DFT results

formula & symmetry & method & result \\
\hline
monoclinic BaAuO2 & C2/m & r2SCAN & electron density of states mass 6.9 m_e; effective density of conduction states at 300 K 4.5e+20 per cm³; distance to the next conduction band 1.29 eV; hole mass 1.3 m_e; hole density of states mass 1.3 m_e; effective density of valence states at 300 K 3.7e+19 per cm³ \\
C13H11FeNO & P-1 & r²SCAN+rVV10 & electron density of states mass 10 m_e; effective density of conduction states at 300 K 8.2e+20 per cm³; distance to the next conduction band 0.03 eV; hole density of states mass 33 m_e; effective density of valence states at 300 K 4.7e+21 per cm³; distance to the next valence band 0.00 eV \\
tetragonal EuCuSF & P4/nmm & r2SCAN & electron density of states mass 0.21 m_e; effective density of conduction states at 300 K 2.3e+18 per cm³; distance to the next conduction band of its spin 0.35 eV; distance to the conduction bottom of the other spin 0.38 eV; hole density of states mass 42 m_e; effective density of valence states at 300 K 6.9e+21 per cm³ \\
tetragonal Tl2SeBr6 & I4/m & r²SCAN+rVV10 & electron density of states mass 1.2 m_e; effective density of conduction states at 300 K 3.2e+19 per cm³; distance to the next conduction band 1.01 eV; hole mass 1.3 m_e; hole density of states mass 4.8 m_e; effective density of valence states at 300 K 2.7e+20 per cm³ \\